DFT results

formula	space group	case	theory	remark	result
BO2N	Pmm2	sheet, 3 layers	PBE+D3(BJ)	-	mean distance to the nearest neighbour 1.442 Å; height between the outermost atoms 13.70 Å; mean spacing of the layers 5.537 Å
rhombohedral BiSbSe2Te	No. 160	two-dimensional crystal, 3-layer	r²SCAN+D3(BJ)	-	cleavage energy 0.33 J/m2
Si4SnGe3	Pm-3m	-	AM05	doubtful: it includes the strain energy of another functional's geometry	energy of mixing from SiSn and SiGe in the Fm-3m structure 46.37 meV/atom
trigonal ordered In0.5Ga0.5Se	No. 164	two-dimensional crystal, 1 monolayer	LDA	doubtful: it includes the strain energy of another functional's geometry	formation energy -0.46 eV/atom